Relaxed structures from a DFT study of P on Ga's site at the Ga core of the 30° Shockley partial in GaAs (F-43m)

They can include metastable forms and reference structures, such as a clean host or a free molecule. Learned potentials proposed many of the starting structures, and made any amorphous part.

The defect in the dipole's cell (As288Ga287P), relaxed in r2SCAN:
576
Lattice="21.4436 -19.6645 0.9696 20.3312 19.6645 -0.8532 0 0 16.0337" pbc="T T T"
As 12.494 9.424 -0.37
Ga 28.724 10.214 -0.283
As 17.195 6.14 -0.184
As 24.15 6.118 -0.154
Ga 19.517 6.942 -0.151
Ga 26.456 6.93 -0.207
As 19.493 9.396 -0.155
As 26.427 9.382 -0.205
Ga 14.833 10.216 -0.226
Ga 21.81 10.206 -0.15
As 14.877 12.679 -0.184
Ga 17.26 3.688 -0.123
As 21.814 12.662 -0.108
Ga 17.213 13.488 -0.108
Ga 24.123 13.477 -0.141
As 24.151 15.932 -0.063
Ga 15.214 0.418 0.047
As 17.324 15.944 0.002
Ga 19.64 16.783 0.003
As 12.97 -0.455 0.139
Ga 12.987 -2.917 0.287
Ga 31.519 -5.984 0.412
Ga 10.73 -6.311 0.473
As 10.76 -3.9 0.48
As 8.394 -7.015 0.602
Ga 6.111 -2.901 0.728
As 6.152 -0.426 0.866
Ga 3.917 0.448 0.976
As 41.256 -0.418 1.119
P 34.125 -2.851 1.161
Ga 38.975 0.434 1.187
As 4.229 2.891 1.209
As 34.282 -0.439 1.324
Ga 6.59 3.697 1.269
As 6.644 6.155 1.364
Ga 34.496 3.729 1.514
As 34.527 6.172 1.54
Ga 8.989 6.952 1.548
Ga 11.331 10.315 1.59
As 11.429 2.815 1.68
As 32.218 2.917 1.659
As 13.689 6.142 1.715
Ga 29.909 6.981 1.671
As 29.892 9.422 1.697
As 9.589 -0.623 1.766
Ga 13.743 3.684 1.792
Ga 27.677 3.668 1.837
As 27.62 6.126 1.787
Ga 16.018 6.953 1.807
As 16.004 9.41 1.793
As 22.963 9.388 1.849
Ga 18.332 10.213 1.849
Ga 25.273 10.198 1.809
As 25.267 12.651 1.845
As 30.041 -0.431 1.91
As 25.378 2.85 1.898
As 18.429 2.861 1.905
Ga 20.743 3.671 1.913
As 20.679 6.124 1.861
Ga 22.992 6.934 1.851
As 18.356 12.669 1.898
Ga 20.676 13.49 1.911
As 23.211 -0.422 2.033
Ga 25.515 0.395 1.986
As 20.742 15.946 2.009
Ga 23.052 16.777 1.976
Ga 30.376 -2.863 2.127
As 16.273 -0.413 2.108
Ga 11.769 0.401 2.073
Ga 18.57 0.411 2.061
As 18.744 -16.774 2.219
Ga 21.056 -15.95 2.184
Ga 21.089 -6.14 2.249
As 21.025 -3.687 2.18
As 28.039 -3.682 2.233
Ga 16.402 -2.867 2.211
Ga 23.336 -2.874 2.175
As 21.109 -13.498 2.255
Ga 16.497 -12.679 2.317
Ga 23.428 -12.681 2.261
As 16.497 -10.228 2.337
As 23.444 -10.227 2.285
Ga 18.804 -9.41 2.29
Ga 25.768 -9.413 2.322
As 18.779 -6.957 2.27
As 25.751 -6.959 2.291
Ga 28.075 -6.133 2.349
As 14.112 -3.707 2.306
Ga 14.152 -6.162 2.352
Ga 9.561 -3.012 2.411
Ga 32.185 0.563 2.386
As 30.456 -10.234 2.466
Ga 11.875 -9.451 2.47
As 11.86 -7.006 2.499
As 32.779 -6.86 2.464
Ga 7.238 -6.205 2.621
As 7.258 -3.759 2.678
Ga 35.141 -6.123 2.75
Ga 7.505 0.418 2.751
As 35.451 -3.648 2.941
Ga 37.764 -2.856 3.034
As 2.855 -0.422 2.988
Ga 0.575 0.429 3.056
As 37.861 -0.409 3.189
Ga 35.573 0.366 3.307
As 7.802 2.834 3.26
As 35.636 2.853 3.471
Ga 10.174 3.599 3.605
As 10.167 6.086 3.586
Ga 33.378 6.973 3.563
As 12.49 9.436 3.628
Ga 31.095 3.802 3.666
As 31.056 6.225 3.668
Ga 12.492 6.956 3.687
Ga 28.737 10.214 3.721
As 28.843 2.843 3.822
As 14.924 2.861 3.84
As 17.188 6.134 3.827
Ga 26.464 6.941 3.796
As 26.432 9.393 3.801
Ga 14.824 10.243 3.778
As 14.849 12.713 3.814
Ga 28.919 0.36 3.941
As 21.913 2.854 3.925
Ga 17.25 3.678 3.89
Ga 24.218 3.667 3.897
As 24.158 6.122 3.852
Ga 19.512 6.941 3.859
As 19.492 9.396 3.856
Ga 21.81 10.209 3.859
As 21.825 12.667 3.903
Ga 17.196 13.487 3.906
Ga 24.138 13.487 3.87
As 26.627 -0.429 4.029
Ga 22.055 0.402 4.027
As 24.197 15.946 3.951
As 19.76 -0.415 4.054
Ga 15.053 0.415 4.081
As 17.334 15.936 4.074
Ga 19.638 16.78 4.053
As 22.196 -16.775 4.183
Ga 17.596 -15.961 4.246
Ga 24.524 -15.945 4.19
As 17.567 -3.691 4.212
As 24.523 -3.692 4.196
Ga 19.867 -2.868 4.175
Ga 26.848 -2.874 4.208
As 12.731 -0.434 4.196
As 17.643 -13.505 4.306
As 24.59 -13.491 4.268
Ga 19.952 -12.682 4.269
Ga 26.923 -12.675 4.327
As 19.962 -10.226 4.292
As 26.954 -10.214 4.339
Ga 22.278 -9.409 4.285
As 15.322 -6.97 4.34
As 22.256 -6.956 4.262
Ga 17.623 -6.144 4.276
Ga 24.576 -6.144 4.279
As 31.695 -3.561 4.289
Ga 12.937 -2.884 4.298
As 13.047 -10.254 4.44
Ga 15.344 -9.419 4.353
Ga 29.29 -9.388 4.443
As 29.306 -6.916 4.378
Ga 10.67 -6.148 4.49
Ga 31.645 -6.038 4.462
As 10.637 -3.667 4.503
As 8.385 -7.001 4.61
Ga 6.183 -2.902 4.733
As 6.43 -0.437 4.824
Ga 34.066 -2.837 4.865
Ga 32.268 0.624 4.869
Ga 4.107 0.421 4.95
As 41.191 -0.418 5.156
Ga 38.912 0.433 5.246
As 4.257 2.878 5.208
As 34.401 -0.429 5.306
Ga 6.604 3.685 5.262
As 6.652 6.146 5.361
Ga 34.516 3.741 5.495
As 34.536 6.182 5.548
As 32.235 2.955 5.629
Ga 8.99 6.943 5.55
Ga 11.329 10.274 5.612
As 11.386 2.792 5.711
As 13.674 6.129 5.725
Ga 29.908 6.98 5.7
As 29.892 9.421 5.712
Ga 13.722 3.663 5.808
Ga 27.673 3.672 5.81
As 27.618 6.128 5.791
Ga 16.005 6.952 5.813
As 15.993 9.413 5.796
Ga 25.27 10.193 5.818
As 30.238 -0.359 5.919
As 18.433 2.864 5.911
As 25.374 2.85 5.904
Ga 20.745 3.674 5.918
As 20.679 6.126 5.869
Ga 22.993 6.934 5.856
As 22.96 9.386 5.858
Ga 18.326 10.209 5.859
As 25.261 12.644 5.861
As 18.348 12.664 5.907
Ga 20.671 13.485 5.918
Ga 18.586 0.414 6.03
Ga 25.482 0.396 6.021
As 20.759 15.939 6.03
Ga 23.065 16.783 5.983
As 16.297 -0.418 6.052
As 23.188 -0.423 6.056
As 18.734 -16.774 6.242
Ga 21.049 -15.946 6.201
As 21.03 -3.686 6.19
As 28.089 -3.656 6.241
Ga 16.399 -2.871 6.201
Ga 23.343 -2.874 6.179
Ga 30.431 -2.792 6.236
As 21.108 -13.493 6.266
Ga 16.503 -12.67 6.325
Ga 23.428 -12.67 6.271
As 23.452 -10.215 6.292
Ga 18.807 -9.405 6.302
Ga 25.779 -9.4 6.331
As 18.779 -6.953 6.284
As 25.775 -6.942 6.296
Ga 14.156 -6.166 6.345
Ga 21.09 -6.138 6.26
As 14.112 -3.712 6.281
Ga 11.626 0.389 6.27
As 16.5 -10.221 6.35
Ga 11.875 -9.455 6.443
As 11.862 -7.012 6.438
Ga 28.108 -6.115 6.355
As 30.452 -10.246 6.476
As 32.79 -6.916 6.523
Ga 7.231 -6.218 6.641
Ga 9.528 -3.01 6.63
As 7.232 -3.777 6.727
Ga 35.129 -6.139 6.794
As 35.191 -3.682 6.912
As 2.893 -0.414 6.93
Ga 37.545 -2.873 7.005
Ga 0.606 0.427 7.017
Ga 7.359 0.438 6.954
As 37.726 -0.413 7.226
As 9.522 -0.616 7.259
As 7.763 2.858 7.289
Ga 35.429 0.444 7.366
As 35.607 2.9 7.495
Ga 10.152 3.613 7.628
As 10.156 6.092 7.599
Ga 33.371 6.984 7.57
As 12.492 9.42 7.648
Ga 31.087 3.71 7.668
As 31.072 6.164 7.674
Ga 12.488 6.947 7.701
Ga 28.727 10.21 7.729
As 14.946 2.861 7.845
As 28.812 2.877 7.824
As 17.19 6.148 7.835
Ga 26.458 6.93 7.804
As 26.428 9.381 7.809
Ga 14.825 10.23 7.794
As 14.85 12.692 7.837
Ga 28.996 0.433 7.888
As 21.908 2.852 7.933
Ga 17.257 3.694 7.894
Ga 24.214 3.668 7.903
As 24.15 6.12 7.859
Ga 19.515 6.945 7.868
As 19.488 9.398 7.867
Ga 21.806 10.205 7.87
As 21.808 12.66 7.916
Ga 17.185 13.493 7.91
Ga 24.12 13.474 7.881
As 26.694 -0.412 8.007
Ga 22.015 0.4 8.041
As 17.247 15.948 8.028
As 24.156 15.928 7.971
Ga 19.585 16.781 8.034
As 19.713 -0.413 8.067
Ga 15.213 0.42 8.062
As 22.205 -16.778 8.186
Ga 24.532 -15.949 8.19
As 17.544 -3.686 8.217
As 24.536 -3.683 8.195
Ga 19.844 -2.866 8.173
Ga 26.863 -2.861 8.207
As 12.971 -0.454 8.155
Ga 17.585 -15.955 8.264
As 17.64 -13.5 8.318
As 24.592 -13.495 8.269
Ga 19.951 -12.68 8.279
Ga 26.926 -12.688 8.33
As 19.966 -10.225 8.3
As 26.952 -10.224 8.348
Ga 22.282 -9.406 8.293
As 22.266 -6.952 8.267
Ga 17.609 -6.14 8.284
Ga 24.587 -6.137 8.282
Ga 12.987 -2.917 8.303
As 13.026 -10.23 8.449
Ga 15.332 -9.416 8.362
As 15.305 -6.964 8.351
As 29.292 -6.928 8.396
As 31.644 -3.578 8.37
Ga 29.284 -9.401 8.454
Ga 10.732 -6.312 8.489
Ga 31.621 -6.057 8.49
As 10.761 -3.901 8.496
As 8.396 -7.018 8.616
Ga 6.115 -2.902 8.754
Ga 33.993 -2.815 8.927
As 6.153 -0.427 8.886
Ga 3.919 0.446 8.997
As 41.235 -0.421 9.135
Ga 38.943 0.411 9.204
As 4.229 2.888 9.228
As 34.17 -0.371 9.318
Ga 6.588 3.692 9.286
As 6.639 6.149 9.383
Ga 34.486 3.741 9.533
As 34.525 6.182 9.558
Ga 8.983 6.939 9.567
Ga 11.324 10.265 9.625
As 11.43 2.814 9.697
As 32.189 2.981 9.69
As 13.688 6.141 9.732
Ga 29.909 6.984 9.685
As 29.892 9.424 9.712
As 9.592 -0.624 9.785
Ga 13.744 3.684 9.809
Ga 27.673 3.674 9.849
As 27.62 6.13 9.8
Ga 16.013 6.964 9.827
As 15.992 9.426 9.819
Ga 25.275 10.195 9.824
As 30.034 -0.404 9.947
As 18.429 2.862 9.92
As 25.374 2.854 9.909
Ga 20.744 3.671 9.928
As 20.679 6.124 9.878
Ga 22.994 6.932 9.867
As 22.965 9.385 9.866
Ga 18.323 10.221 9.869
As 25.269 12.647 9.861
As 18.333 12.678 9.92
Ga 20.657 13.489 9.93
As 23.202 -0.42 10.04
Ga 25.502 0.402 9.995
As 20.707 15.945 10.029
Ga 23.029 16.775 9.996
As 16.273 -0.412 10.123
Ga 11.771 0.401 10.09
Ga 18.57 0.412 10.075
As 18.735 -16.79 10.241
Ga 21.047 -15.956 10.204
As 21.011 -3.688 10.18
Ga 16.402 -2.866 10.226
Ga 23.315 -2.872 10.162
As 21.107 -13.502 10.272
Ga 16.494 -12.672 10.334
Ga 23.427 -12.683 10.278
As 23.445 -10.227 10.3
Ga 18.803 -9.408 10.305
Ga 25.77 -9.412 10.339
As 18.777 -6.956 10.283
As 25.758 -6.956 10.305
Ga 21.087 -6.14 10.259
As 14.113 -3.706 10.322
As 28.031 -3.676 10.261
Ga 30.357 -2.818 10.289
As 16.496 -10.223 10.353
Ga 14.152 -6.161 10.369
Ga 28.084 -6.131 10.371
Ga 9.567 -3.013 10.429
Ga 32.164 0.641 10.4
As 30.446 -10.251 10.49
Ga 11.876 -9.451 10.487
As 11.861 -7.006 10.515
As 32.784 -6.925 10.538
Ga 7.241 -6.209 10.637
As 7.266 -3.763 10.697
Ga 35.119 -6.135 10.803
Ga 7.507 0.416 10.769
As 35.154 -3.682 10.97
Ga 37.522 -2.892 11.013
As 2.845 -0.424 11.003
Ga 0.563 0.421 11.067
As 37.791 -0.438 11.19
Ga 35.505 0.36 11.284
As 7.802 2.831 11.277
As 35.615 2.848 11.488
Ga 10.174 3.594 11.623
As 10.165 6.08 11.605
Ga 33.376 6.977 11.584
Ga 31.073 3.835 11.699
As 31.048 6.25 11.696
Ga 12.493 6.943 11.711
As 12.49 9.418 11.66
Ga 28.74 10.212 11.74
As 28.827 2.858 11.84
As 17.189 6.133 11.842
Ga 26.465 6.942 11.813
As 26.434 9.393 11.818
Ga 14.814 10.251 11.817
As 14.925 2.86 11.857
As 21.914 2.852 11.941
Ga 17.252 3.677 11.906
Ga 24.218 3.666 11.914
As 24.159 6.121 11.868
Ga 19.513 6.941 11.875
As 19.492 9.396 11.869
Ga 21.811 10.208 11.874
As 14.822 12.728 11.874
As 21.823 12.665 11.914
Ga 17.169 13.498 11.93
Ga 24.138 13.484 11.883
As 26.597 -0.423 12.037
Ga 22.054 0.401 12.042
Ga 28.884 0.379 11.966
As 24.196 15.944 11.958
Ga 19.553 16.777 12.048
As 19.759 -0.416 12.068
Ga 15.056 0.415 12.099
As 17.211 15.952 12.057
As 22.19 -16.782 12.2
Ga 24.518 -15.95 12.207
As 17.567 -3.691 12.226
As 24.457 -3.701 12.185
Ga 19.866 -2.869 12.186
Ga 26.752 -2.873 12.188
As 12.733 -0.434 12.213
Ga 17.576 -15.967 12.259
As 17.635 -13.509 12.321
As 24.584 -13.497 12.286
Ga 19.944 -12.687 12.283
Ga 26.916 -12.682 12.345
As 19.954 -10.232 12.306
Ga 22.269 -9.416 12.299
As 22.243 -6.964 12.273
Ga 24.559 -6.152 12.286
Ga 17.623 -6.144 12.291
Ga 12.942 -2.884 12.316
As 26.944 -10.223 12.359
Ga 15.344 -9.417 12.37
As 15.322 -6.968 12.357
As 29.284 -6.929 12.406
As 31.591 -3.572 12.391
As 13.047 -10.252 12.459
Ga 29.278 -9.4 12.465
Ga 10.673 -6.148 12.508
Ga 31.615 -6.05 12.495
As 10.642 -3.667 12.522
As 8.388 -7.003 12.627
Ga 6.182 -2.903 12.745
As 6.428 -0.438 12.839
Ga 32.215 0.623 12.888
Ga 33.944 -2.821 13.002
Ga 4.103 0.419 12.962
As 41.17 -0.423 13.162
Ga 38.887 0.418 13.228
As 4.256 2.875 13.223
As 34.361 -0.417 13.321
Ga 6.603 3.682 13.278
As 6.648 6.142 13.378
Ga 34.499 3.728 13.511
As 32.212 2.955 13.649
As 34.531 6.173 13.568
Ga 8.988 6.94 13.567
Ga 11.322 10.272 13.632
As 11.387 2.791 13.729
As 13.677 6.124 13.747
Ga 29.904 6.988 13.731
As 29.891 9.427 13.736
Ga 13.724 3.659 13.828
Ga 27.667 3.679 13.834
As 27.615 6.133 13.812
Ga 16.009 6.943 13.83
As 16 9.404 13.813
Ga 25.272 10.192 13.835
As 30.182 -0.392 13.917
As 18.435 2.861 13.927
As 25.371 2.851 13.925
Ga 20.748 3.67 13.936
As 20.681 6.123 13.884
Ga 22.995 6.932 13.873
As 22.962 9.384 13.873
Ga 18.33 10.21 13.872
As 25.262 12.643 13.875
As 18.353 12.668 13.912
Ga 20.675 13.486 13.927
Ga 18.59 0.41 14.048
Ga 25.473 0.396 14.043
As 20.743 15.943 14.007
Ga 23.055 16.783 13.978
As 16.299 -0.419 14.071
As 23.181 -0.425 14.075
As 18.72 -16.786 14.247
Ga 21.035 -15.955 14.212
As 21.018 -3.69 14.207
As 27.903 -3.688 14.206
Ga 16.406 -2.872 14.221
Ga 23.326 -2.876 14.196
As 21.097 -13.503 14.281
Ga 16.497 -12.675 14.34
Ga 23.416 -12.682 14.287
As 23.433 -10.23 14.308
Ga 18.803 -9.41 14.318
Ga 25.757 -9.418 14.348
As 18.775 -6.957 14.3
As 25.735 -6.966 14.308
Ga 21.086 -6.143 14.276
As 14.117 -3.712 14.301
Ga 30.184 -2.85 14.253
Ga 11.627 0.389 14.287
As 16.496 -10.225 14.367
Ga 14.158 -6.165 14.363
Ga 28.054 -6.136 14.368
As 30.446 -10.251 14.497
Ga 11.875 -9.454 14.463
As 11.864 -7.011 14.457
As 32.761 -6.919 14.555
Ga 9.528 -3.01 14.645
Ga 7.233 -6.219 14.656
As 7.232 -3.778 14.739
Ga 35.086 -6.126 14.872
As 2.887 -0.414 14.941
Ga 0.599 0.425 15.021
Ga 7.358 0.438 14.969
As 35.157 -3.615 15.103
Ga 37.547 -2.855 15.075
As 37.756 -0.406 15.246
As 9.521 -0.616 15.274
Ga 35.462 0.414 15.349
As 7.763 2.859 15.306
As 35.599 2.876 15.51
Ga 10.152 3.614 15.645
As 10.157 6.094 15.615
Ga 33.37 6.98 15.589
Ga 31.089 3.699 15.695
As 31.072 6.157 15.7
Ga 12.489 6.949 15.72
As 28.81 2.877 15.843
Ga 28.995 0.433 15.895
As 14.947 2.858 15.864
Ga 24.216 3.665 15.925
As 26.691 -0.416 16.026
As 21.909 2.85 15.953
As 19.716 -0.415 16.089
Ga 22.019 0.397 16.065
As 22.2 -16.781 16.196
Ga 24.527 -15.955 16.203
As 17.551 -3.687 16.24
As 24.504 -3.689 16.222
As 31.528 -3.559 16.158
Ga 19.853 -2.867 16.201
Ga 26.82 -2.869 16.232
Ga 17.578 -15.967 16.272
As 17.634 -13.509 16.331
As 24.584 -13.503 16.284
Ga 19.945 -12.687 16.295
Ga 26.917 -12.698 16.346
As 19.96 -10.231 16.317
Ga 22.275 -9.412 16.312
As 22.255 -6.958 16.287
Ga 17.611 -6.142 16.303
Ga 24.573 -6.143 16.303
As 26.934 -10.24 16.362
Ga 15.333 -9.418 16.38
As 15.306 -6.965 16.37
As 29.244 -6.955 16.402
As 13.026 -10.234 16.468
Ga 29.261 -9.415 16.469
